Calculated properties

| Crystal | Space group | System | Theory | Remark | Result |
|---|---|---|---|---|---|
| Sn3Te2S4 | - | 2D sheet | TPSS | - | IP 6.02 eV |
| TaWO4 | Cm | 2D sheet, 2 monolayers | r2SCAN+D3(BJ) | - | N(E) within ~0.2 eV of E_F 0.325 states/eV per atom |
| Zr3SiO8 | I-42m | F_O center (4-fold site), 1 of 32 replaced | DFT-HSE06 | - | lattice constant a 4.966 Å; length of lattice vector c 10.43 Å; average nearest-neighbor distance at the doped site 1.805 Å; volume change per atom 0.722 % |
| Y6RhZn5 | C2/m | Au_Zn center (next to 8 Y and 6 Zn), 1 of 15 replaced | PET-OMat-S (machine-learned potential) | - | substitution energy -1.01 eV |
| Hg7Se3Te4 | Cm | neutral v_Hg center (site 4 of 7), 42-atom cell, chemical potentials of the pure elements | r2SCAN+SOC | doubtful: it includes the strain energy of another functional's geometry | defect formation enthalpy ΔH_f 1.50 eV |
| BaAg2SiSe2Te2 | C2 | - | DFT (LDA) | - | hole conductivity effective mass (directional harmonic mean) 0.370 m₀ |
| ScPt3Ga3 | R-3 | neutral v_Sc center, 28-atom supercell | DFT-r2SCAN | - | average outward movement of the atoms coordinating the defect site -0.080 Å; max. displacement of host atoms 0.194 Å |
| Ga4BP4Sb | - | (11-20) thin film, approximately 8 Å thick, indexed in the ordered unit cell, with N on the outermost P sites | DFT-r2SCAN | - | electron affinity (EA) 3.90 eV |
| La2GeS5 | Pbam | neutral S interstitial, 32-atom cell, from the pure elements | DFT-r2SCAN | - | defect formation enthalpy ΔH_f 1.32 eV |
| YbNi2Si2 | I4/mmm | (100) slab, 7.8 Å slab | DFT-PBEsol | - | γ_surf 1.81 J m-2 |
| YCu7O12 | Im-3 | neutral O_i center, 40-atom cell, chemical potentials of the pure elements | DFT-PBEsol | - | defect formation enthalpy ΔH_f 2.24 eV |
| CoSI | C2/m | 2D sheet, 2 monolayers | r2SCAN+rVV10 | - | nearest-neighbor distance averaged over all atoms 2.333 Å; thickness t measured between outermost atomic centres 9.213 Å; average layer-to-layer distance 6.113 Å |
| Rb2TaCl6 | Fm-3m | (111) slab, 11.5 Å slab | DFT-r2SCAN | - | nearest-neighbor distance averaged over all atoms 2.645 Å; slab thickness between the outermost nuclei 8.618 Å; min. internuclear distance 2.401 Å |
| Sn4PtS8Se2 | Cm | - | rVV10 | - | theoretical largest gap near E_F 0.767 eV; theoretical ε(lowest unoccupied) − ε(highest occupied) 0.767 eV |
| Hf4Ti3C3N4 | R3m | Mn_Ti center (site 2 of 3), doped with 11.1% manganese | DFT-r2SCAN | - | lattice constant a 3.169 Å; length of lattice vector c 53.83 Å; avg. dopant–NN distance (6 neighbors) 2.243 Å; volume change per atom 0.509 % |
| YGa4Al | Pmma | Ni_Al center, 1 of 4 replaced | DFT-r2SCAN | - | lattice constant a 5.953 Å; b-axis lattice constant 4.175 Å; length of lattice vector c 8.839 Å; avg. dopant–NN distance (12 neighbors) 2.920 Å; volume change per atom -0.974 % |